r2SCAN + spin-orbit coupling gives valence-band holes in Y2Ti2O7 (yttrium titanium oxide) (space group Cmc2_1) (remark: The holes are so heavy that they may hop rather than move in bands, which the calculation assumes) a Seebeck coefficient at 900 K (doping 1e+18 per cm³) of 864 μV/K, a Seebeck coefficient at 900 K (doping 1e+19 per cm³) of 666 μV/K, a Seebeck coefficient at 900 K (doping 1e+20 per cm³) of 467 μV/K and a Seebeck coefficient at 900 K (doping 1e+21 per cm³) of 269 μV/K. r2SCAN+rVV10 predicts that MgSb2Te4 (space group R-3m) has a vibrational free energy (50 K) of 18 meV/atom, a vibrational free energy (100 K) of 10 meV/atom, a vibrational free energy (200 K) of -20 meV/atom, a vibrational free energy (298 K) of -61 meV/atom, a vibrational free energy (600 K) of -233 meV/atom and a vibrational free energy (1000 K) of -521 meV/atom. HSE06 + spin-orbit coupling gives Ag2GeO3 (space group Cmc2_1) a undoped conductivity over relaxation time (a, 600 K) of 5.4e-05 ×10¹⁸ per Ω m s, a undoped conductivity over relaxation time (a, 900 K) of 0.0049 ×10¹⁸ per Ω m s, a undoped conductivity over relaxation time (b, 600 K) of 6.8e-05 ×10¹⁸ per Ω m s, a undoped conductivity over relaxation time (b, 900 K) of 0.0065 ×10¹⁸ per Ω m s, a undoped conductivity over relaxation time (c, 600 K) of 6e-05 ×10¹⁸ per Ω m s and a undoped conductivity over relaxation time (c, 900 K) of 0.0057 ×10¹⁸ per Ω m s. r²SCAN predicts that intermetallic Pd2Al (space group Pnma) (at 300 K) has a cubic forces at classical thermal displacements percent of harmonic of 19, a four phonon percent of heat carrying phonons scattering of 9 and a tunnelling percent of conductivity of 6. HSE06 + spin-orbit coupling gives valence-band holes in baylissite (K2Mg(CO3)2·4H2O) (remark: The holes are so heavy that they may hop rather than move in bands, which the calculation assumes) a Seebeck coefficient at 300 K (doping 1e+18 per cm³) of 837 μV/K, a Seebeck coefficient at 300 K (doping 1e+19 per cm³) of 639 μV/K, a Seebeck coefficient at 300 K (doping 1e+20 per cm³) of 440 μV/K and a Seebeck coefficient at 300 K (doping 1e+21 per cm³) of 242 μV/K. r²SCAN predicts that AuPSi (space group R3m) has a mean on site force constant (Au) of 95 N/m, a mean on site force constant (Si) of 246 N/m and a mean on site force constant (P) of 249 N/m. r2SCAN+rVV10 predicts that Ba3Al2P4 (barium aluminum phosphide) (space group C2/c) (at 600 K) has a lattice thermal conductivity (a) of 1.1 W/(m K), a lattice thermal conductivity (b) of 1.1 W/(m K) and a lattice thermal conductivity (c) of 1.0 W/(m K). r²SCAN predicts that CaOSZn (space group Cmc2_1) has a rms displacement at 298 K (O, a) of 0.092 Å, a rms displacement at 298 K (O, b) of 0.086 Å, a rms displacement at 298 K (O, c) of 0.089 Å, a rms displacement at 298 K (S, a) of 0.084 Å, a rms displacement at 298 K (S, b) of 0.093 Å and a rms displacement at 298 K (S, c) of 0.087 Å.